r2SCAN with HSE06 band edges gives Cl on O's site in Y2(CO3)3 (I213) (site 12b at 0.48 0 0.25, in the growth that favours it most) (remark: further charges may be stable) a formation energy with Fermi level at valence band top (charge +1) of -1.92 eV, a formation energy with Fermi level at valence band top (charge 0) of 2.29 eV and a formation energy with Fermi level at valence band top (charge -1) of 6.82 eV.

r2SCAN predicts that the (001) surface of LaY5S6 (C2/m) (ending in half a plane of LaY2 over 3 S) has a tensile surface stress averaged over directions of 0.3 N/m.

r2SCAN predicts that L21 Fe₂NbAl(110) (top layer Fe₂NbAl, then Fe₂NbAl) has a surface energy of 3.0 J/m².

r2SCAN with HSE06 band edges predicts that a F-on-O substitution (F_{O}) in β-boron oxide (Cmc2₁) (4a (0, 0.25, 0.93)) (remark: further charges may be stable) has a transition level above valence band (+1/-1) of 5.89 eV and a transition level below conduction band (+1/-1) of 4.74 eV.

HSE06 predicts that a H interstitial defect (Hᵢ) in IrSbTe (P2₁3) has a transition level above valence band (+1/0) of 1.23 eV and a transition level below conduction band (+1/0) of 0.03 eV.

r2SCAN predicts that CrMoO₄ (Cmm2) has an energy of formation of -2.2 eV per atom.

r2SCAN gives CoIr₃(112) (I4/mmm) (top layer CoIr₃, then CoIr₃) a moment within spheres of topmost atoms (Co) of 2.16 μB.

r2SCAN with HSE06 band edges gives a Cl-on-O substitution (Cl_{O}) in zircon-type scandium arsenate (I4₁/amd) an emission width at 300 K (hole capture at charge -1) of 0.71 eV.

r2SCAN predicts that Rh₂TiAl(001) (I4/mmm) (top layer half a layer of TiAl, then 2 Rh) has a work function of 3.6 eV.

r2SCAN with HSE06 band edges predicts that interstitial H in Au2O3 (Fdd2) (in equilibrium with the phases into which the crystal would decompose) (remark: further charges may be stable) has a formation energy with Fermi level at valence band top (charge +1) of -0.80 eV.

HSE06 predicts that Bi₂TiO₅(101) (Pnma) (top layer half a layer of O, then O, Ti, half a layer of O and Bi, from the bulk band edges) has an electron affinity of 3.3 eV.

r2SCAN with HSE06 band edges predicts that an O monovacancy (V_{O}) in TiSnO₄ (Cmmm) (4j position, fractional coordinates 0, 0.19, 0.5, at the defect's most favourable allowed chemical potentials) (remark: further charges may be stable; By its imaginary polar vibration the perfect crystal would distort at 0 K, and these numbers are for the undistorted form) has a formation energy with Fermi level at valence band top (charge +2) of -4.00 eV and a formation energy with Fermi level at valence band top (charge 0) of 1.39 eV.

r2SCAN+rVV10 gives a substitutionally disordered alloy of AgGa(Te₀.₁S₀.₉)₂ (I4̄2d) a mixing energy of 13.4 meV/atom, an interaction parameter of 0.297 eV per shared site, a density of 4.93 g/cm³ and a volume above Vegard's law of -0.2 %.

HSE06 predicts that Caᵢ diffusion in gallium arsenide (2+ charge state) has a migration barrier (in all three dimensions) of 1.52 eV.

r2SCAN gives CuHg₂BS₄(102) (I4̄) (top layer S, then CuHg₂BS, from the bulk band edges) an electron affinity of 5.0 eV.

r2SCAN+rVV10 gives Ag₂InGaTe₄(101) (I4̄) (top layer Te, then In and, on the other side, top layer Ag, then Te and Ag) a mean surface energy of 0.42 J/m² and a mean tensile surface stress averaged over directions of 0.1 N/m.